Simulation summary

Task: estimate the RPBE result for the (0001) surface of MgTi3Ni4 [R-3m] (remark: on the Ni side of (0001), next to Ni and Ti).
Answer: ΔE‡(N2* dissociation, RPBE) 0.11 eV and E_ads(dissociated N2, adjacent fragments, RPBE) -2.86 eV

Task: estimate the RPBE result for tetragonal Mn-Fe-Co compound Mn3FeCo4(001) surface [P4/mmm] (remark: on the Mn side of (001), next to Co and Mn).
Answer: ΔE‡(N2* dissociation, RPBE) 0.87 eV, RPBE activation energy for N2 dissociation from the gas phase 0.67 eV, E_ads(dissociated N2, adjacent fragments, RPBE) -2.14 eV and RPBE transition-state energy for N2 dissociation 0.673 eV

Q: What does RPBE give for the (010) surface of Th2CoC [Cmcm] (remark: on the Th side of (010), nearest to Co and Th)?
A: The ΔE‡(N2* dissociation, RPBE) is 0.62 eV and the RPBE activation energy for N2 dissociation from the gas phase is 0.33 eV.

Q: What does RPBE give for tetragonal Ru-Ir compound Ru3Ir5(114) surface [I-4m2] (remark: on (114), next to Ir and Ru)?
A: The ΔE‡(N2* dissociation, RPBE) is 2.26 eV, the RPBE activation energy for N2 dissociation from the gas phase is 1.89 eV, the E_ads(dissociated N2, adjacent fragments, RPBE) is 0.87 eV and the RPBE transition-state energy for N2 dissociation is 1.886 eV.

Q: What does RPBE give for rhombohedral Mg-Ti-Co compound MgTi3Co4(11-20) surface [R-3m] (remark: on (11−20), next to Co, Mg and Ti)?
A: The ΔE‡(N2* dissociation, RPBE) is 0.68 eV and the E_ads(dissociated N2, adjacent fragments, RPBE) is -1.19 eV.

Task: estimate the RPBE result for cubic Ru-Ir compound RuIr7(111) surface [Fm-3m] (remark: on the RuIr3 side of (111), next to Ir and Ru).
Answer: ΔE‡(N2* dissociation, RPBE) 2.67 eV, RPBE activation energy for N2 dissociation from the gas phase 2.37 eV, E_ads(dissociated N2, adjacent fragments, RPBE) 0.64 eV and RPBE transition-state energy for N2 dissociation 2.369 eV

Q: What does RPBE give for monoclinic Nb-Mo compound Nb3Mo7(31-2) surface [C2/m] (remark: on (31−2), next to Mo and Nb)?
A: The ΔE‡(N2* dissociation, RPBE) is 0.90 eV and the E_ads(dissociated N2, adjacent fragments, RPBE) is -3.18 eV.

Q: What does RPBE give for orthorhombic Na-Ag-In compound Na2AgIn3(100) surface [Pmm2] (remark: on the first side of (100), next to In and Na)?
A: The ΔE‡(N2* dissociation, RPBE) is 4.00 eV, the RPBE activation energy for N2 dissociation from the gas phase is 3.92 eV, the E_ads(dissociated N2, adjacent fragments, RPBE) is 2.89 eV and the RPBE transition-state energy for N2 dissociation is 3.924 eV.